Computed values

## RbKBr2 (P4/mmm)
PBE+D4 results
alloy formation enthalpy from the Fm-3m parent compounds KBr and RbBr: 9.121 meV atom⁻¹